Crystal, Space group, Case, Theory, Result
AlN, P63mc, "ordered alloy with Zn on 1 of 8 Al sites, wurtzite structure, neutral Al7ZnN8 cell of symmetry P3m1, in tension along [0001], other stresses relaxed", r2SCAN, "magnetic moment (per 16-atom cell, at 0% tensile strain) 1 μB; magnetic moment (per 16-atom cell, at 1% tensile strain) 1 μB; magnetic moment (per 16-atom cell, at 2.5% tensile strain) 1 μB; magnetic moment (per 16-atom cell, at 5% tensile strain) 1 μB; magnetic moment (per 16-atom cell, at 7.5% tensile strain) 1 μB; magnetic moment (per 16-atom cell, at 10% tensile strain) 1 μB"
Ni, Fm-3m, "in shear on (110) along [1-10], other stresses relaxed", PBEsol, "magnetic moment (per 1-atom cell, at 17.5% shear strain) 0.61 μB; magnetic moment (per 1-atom cell, at 19.2% shear strain) 0.60 μB; magnetic moment (per 1-atom cell, at 21% shear strain) 0.59 μB"